| formula | case | theory | remark | indium-115 quadrupolar coupling C_Q [MHz] | EFG asymmetry parameter η |
|---|---|---|---|---|---|
| reduced-density amorphous InGaZnO4 (ρ = 5.53 g cm⁻³) | In atom (neighbours O at 2.09, 2.10, 2.10, 2.12 and 2.15 Å; nearest metal Zn at 3.19 Å; 2.67 Å from the defect) at interstitial H (charge +1; as a hydroxyl; nearest metals Ga at 2.5 Å, In at 2.7 Å, In at 2.7 Å, In at 2.8 Å and Zn at 3.1 Å) | r²SCAN | such values missed their lab check, which had only other elements; a learned potential made the glass | 275 | 0.21 |